Simulation summary

CrMoO₆Si in P4₂nm, tetragonal | r2SCAN+U | largest local moment: 2.37 μB | saturation magnetization: 0.00 T | lowest energy among non-FM spin configurations, referenced to FM: -43 meV per magnetic atom
KUS3 in P63/mmc | r2SCAN | largest local moment: 1.19 μB | saturation magnetization: 0.00 T | lowest energy among non-FM spin configurations, referenced to FM: -20 meV per magnetic atom
Fe₃Mn in Fm-3m, cubic | r2SCAN | largest local moment: 3.46 μB | saturation magnetization: 2.72 T | absolute spin polarisation at the Fermi level: 69 % | lowest energy among non-FM spin configurations, referenced to FM: 65 meV per magnetic atom
BaSrTh2V4O12 in Pm | r2SCAN | largest local moment: 1.43 μB | saturation magnetization: 0.00 T | lowest energy among non-FM spin configurations, referenced to FM: -26 meV per magnetic atom
AlW3O8 in P-1 | r2SCAN+U | largest local moment: 0.77 μB | saturation magnetization: 0.00 T | lowest energy among non-FM spin configurations, referenced to FM: -74 meV per magnetic atom
F₆Ni₂Pb in P-31m, trigonal | r2SCAN+U (remark: the magnetic order is undecided) | largest local moment: 1.75 μB | saturation magnetization: 0.00 T | lowest energy among non-FM spin configurations, referenced to FM: 0.0 meV per magnetic atom
As₂CrNi in P-3m1, trigonal | r2SCAN | largest local moment: 2.99 μB | saturation magnetization: 0.00 T | absolute spin polarisation at the Fermi level: 0.00 % | lowest energy among non-FM spin configurations, referenced to FM: -9 meV per magnetic atom
Mg₄NiO₅ in I4/mmm, tetragonal | r2SCAN+U | largest local moment: 1.68 μB | saturation magnetization: 0.00 T | lowest energy among non-FM spin configurations, referenced to FM: -87 meV per magnetic atom
CrSi₃Tc₄ in I4/mcm, tetragonal | r2SCAN | largest local moment: 2.26 μB | saturation magnetization: 0.00 T | absolute spin polarisation at the Fermi level: 0.00 % | lowest energy among non-FM spin configurations, referenced to FM: -303.9 meV per magnetic atom
CrIr2O6 in P42/mnm | r2SCAN+U | largest local moment: 2.26 μB | saturation magnetization: 0.00 T | absolute spin polarisation at the Fermi level: 0.00 % | lowest energy among non-FM spin configurations, referenced to FM: -42 meV per magnetic atom
Mn₅N₅Ni in P4/mmm, tetragonal | PBEsol | largest local moment: 2.67 μB | saturation magnetization: 0.00 T | absolute spin polarisation at the Fermi level: 0.00 % | lowest energy among non-FM spin configurations, referenced to FM: -43 meV per magnetic atom
BaFMoO₂ in P4/mmm, tetragonal | r2SCAN+U | largest local moment: 1.64 μB | saturation magnetization: 0.00 T | lowest energy among non-FM spin configurations, referenced to FM: -224 meV per magnetic atom
CsK₂Mo₆Na₃O₁₂ in P-3m1, trigonal | r2SCAN+U | largest local moment: 1.79 μB | saturation magnetization: 0.00 T | lowest energy among non-FM spin configurations, referenced to FM: -59 meV per magnetic atom
Sc2Os3Si in P63/mmc | r2SCAN (remark: the magnetic order is undecided) | largest local moment: 0.47 μB | saturation magnetization: 0.18 T | absolute spin polarisation at the Fermi level: 26 % | lowest energy among non-FM spin configurations, referenced to FM: 3 meV per magnetic atom
Bi2Ni2O7 in R-3m | r2SCAN+U | largest local moment: 1.65 μB | saturation magnetization: 0.28 T | absolute spin polarisation at the Fermi level: 39 % | lowest energy among non-FM spin configurations, referenced to FM: 10 meV per magnetic atom
BCrS₃ in R-3c, rhombohedral | r2SCAN+rVV10 | largest local moment: 2.63 μB | saturation magnetization: 0.00 T | lowest energy among non-FM spin configurations, referenced to FM: -40 meV per magnetic atom
Y4Cr2TaSbO14 in C2/m | r2SCAN+U (remark: the magnetic order is undecided) | largest local moment: 2.48 μB | saturation magnetization: 0.26 T | lowest energy among non-FM spin configurations, referenced to FM: 0.0 meV per magnetic atom
B₂FeO₁₂P₃ in C2, monoclinic | r2SCAN+U | largest local moment: 3.85 μB | saturation magnetization: 0.00 T | lowest energy among non-FM spin configurations, referenced to FM: -3 meV per magnetic atom
SrCuO2 in Cmcm | r2SCAN+U | largest local moment: 0.58 μB | saturation magnetization: 0.00 T | lowest energy among non-FM spin configurations, referenced to FM: -158 meV per magnetic atom
FeNbO₄ (iron orthoniobate) in P-42₁m, tetragonal | r2SCAN+U | largest local moment: 3.99 μB | saturation magnetization: 0.00 T | lowest energy among non-FM spin configurations, referenced to FM: -90 meV per magnetic atom
TaVPt4 in Pmmm | r2SCAN | largest local moment: 1.28 μB | saturation magnetization: 0.00 T | absolute spin polarisation at the Fermi level: 0.00 % | lowest energy among non-FM spin configurations, referenced to FM: -80 meV per magnetic atom
AgZr₃ in Fm-3m, cubic | r2SCAN+rVV10 | largest local moment: 0.69 μB | saturation magnetization: 0.00 T | absolute spin polarisation at the Fermi level: 0.00 % | lowest energy among non-FM spin configurations, referenced to FM: -7.9 meV per magnetic atom
FeRuSi₂ in P2₁, monoclinic | r2SCAN | largest local moment: 2.03 μB | saturation magnetization: 0.00 T | lowest energy among non-FM spin configurations, referenced to FM: -7 meV per magnetic atom
Co₁₆Si₇Ta₆ G phase | r2SCAN (remark: the magnetic order is undecided) | largest local moment: 1.11 μB | saturation magnetization: 0.00 T | absolute spin polarisation at the Fermi level: 0.00 % | lowest energy among non-FM spin configurations, referenced to FM: -9 meV per magnetic atom
Be₂C₂V in P-3m1, trigonal | r2SCAN | largest local moment: 0.50 μB | saturation magnetization: 0.00 T | absolute spin polarisation at the Fermi level: 0.00 % | lowest energy among non-FM spin configurations, referenced to FM: -6 meV per magnetic atom
CrGa₂V in Fm-3m, cubic | r2SCAN | largest local moment: 3.19 μB | saturation magnetization: 0.11 T | absolute spin polarisation at the Fermi level: 58 % | lowest energy among non-FM spin configurations, referenced to FM: -198.7 meV per magnetic atom
O₄RuTi in Cmmm, orthorhombic | r2SCAN | largest local moment: 1.05 μB | saturation magnetization: 0.00 T | absolute spin polarisation at the Fermi level: 0.00 % | lowest energy among non-FM spin configurations, referenced to FM: -84 meV per magnetic atom
Fe₁₆Ga₇Sc₆Si in Fm-3m, cubic | r2SCAN | largest local moment: 2.88 μB | saturation magnetization: 1.08 T | absolute spin polarisation at the Fermi level: 23 % | lowest energy among non-FM spin configurations, referenced to FM: 6 meV per magnetic atom
NiCu5Be2 in P4/mmm | r2SCAN (remark: the magnetic order is undecided) | largest local moment: 0.24 μB | saturation magnetization: 0.03 T | absolute spin polarisation at the Fermi level: 1 % | lowest energy among non-FM spin configurations, referenced to FM: 0.0 meV per magnetic atom
BeSe₈V₄ in F-43m, cubic | r2SCAN | largest local moment: 1.50 μB | saturation magnetization: 0.27 T | lowest energy among non-FM spin configurations, referenced to FM: 10 meV per magnetic atom
CoB (cobalt monoboride) in Cmcm, orthorhombic | r2SCAN (remark: the magnetic order is undecided) | largest local moment: 0.24 μB | saturation magnetization: 0.00 T | absolute spin polarisation at the Fermi level: 0.00 % | lowest energy among non-FM spin configurations, referenced to FM: -0.3 meV per magnetic atom
O₄SV in Cmcm, orthorhombic | r2SCAN | largest local moment: 2.24 μB | saturation magnetization: 0.00 T | lowest energy among non-FM spin configurations, referenced to FM: -46 meV per magnetic atom